Calculated properties

Calculations on the spinel zinc gallium oxide (100) surface with r2SCAN+U+rVV10 yield a surface formation energy of 1.60 J m⁻².

With r²SCAN, we obtain for the tetragonal RuCu2Zn5 (103) surface (space group I4/mmm) a surface formation energy of 1.51 J m⁻².

Calculations on the monoclinic LiMgAlSe3 (51-2) surface (space group Cm) with r²SCAN yield a surface formation energy of 0.53 J m⁻².

With r2SCAN+rVV10, we obtain for the triclinic CrIn3Al8Sb12 (101) surface (space group P1) a surface formation energy of 0.67 J m⁻².

With r²SCAN, we obtain for the CsCl-type HfOs (110) surface a surface formation energy of 2.84 J m⁻².

Calculations on the (100) surface of BiGa3(NO2)4(NO3)16 (space group I-4) with r2SCAN+rVV10 yield a surface formation energy of 0.24 J m⁻².

Calculations on the trigonal Ta3MnFe8 (11-20) surface (space group P3m1) with r²SCAN yield a surface formation energy of 2.79 J m⁻².

Calculations on the elpasolite Cs2NaInF6 (210) surface with r²SCAN yield a surface formation energy of 0.45 J m⁻².

With r²SCAN, we obtain for the rhombohedral V5Al2C3 (10-11) surface (space group R-3m) a surface formation energy of 2.49 J m⁻².

Calculations on the monoclinic La3Co2Ga3 (001) surface (space group C2/m) (spin-restricted) with r²SCAN yield a surface formation energy of 0.91 J m⁻².

Calculations on the (10-14) surface of Sr7ZnAl12O24Se2 (space group R3m) with r²SCAN yield a surface formation energy of 1.32 J m⁻².

Calculations on the trigonal Tl3V5O14 (10-12) surface (space group P31m) with r²SCAN (remark: perhaps lowered by a distortion) yield a surface formation energy of 0.33 J m⁻².

Calculations on the hexagonal LuNi4B (10-10) surface (space group P6/mmm) (spin-restricted) with r²SCAN yield a surface formation energy of 2.25 J m⁻².

Calculations on the trigonal Sc2Ir3Al (10-10) surface (space group P-3m1) with r²SCAN yield a surface formation energy of 2.33 J m⁻².

Calculations on the (310) surface of Mg3GaN (space group Pm-3m) with r²SCAN yield a surface formation energy of 1.12 J m⁻².

With r²SCAN, we obtain for the (111) surface of monoclinic BaBiO3 (space group C2/m) a surface formation energy of 0.63 J m⁻².

With r²SCAN, we obtain for the hexagonal PrPt5 (11-20) surface (space group P6/mmm) a surface formation energy of 1.73 J m⁻².

With r²SCAN, we obtain for the hexagonal ZnHf4N3 (10-11) surface (space group P63/mmc) a surface formation energy of 2.07 J m⁻².

Calculations on the (120) surface of Ag2CdSiS4 (space group Pmn21) with r²SCAN yield a surface formation energy of 0.26 J m⁻².

Calculations on the antiperovskite Tb3AlC (100) surface with r2SCAN+rVV10 yield a surface formation energy of 1.31 J m⁻².

With DFT-LDA, we obtain for the (10-10) surface of Y3GeN2 (space group P63/mmc) a surface formation energy of 1.31 J m⁻².

With r2SCAN+rVV10, we obtain for the orthorhombic CuGeON (110) surface (space group Pmc21) a surface formation energy of 1.59 J m⁻².

With r²SCAN, we obtain for the monoclinic Rb2InGe4As7 (100) surface (space group Cm) a surface formation energy of 0.12 J m⁻².

With r²SCAN, we obtain for the cubic V2RuOs (111) surface (space group Fm-3m) a surface formation energy of 2.96 J m⁻².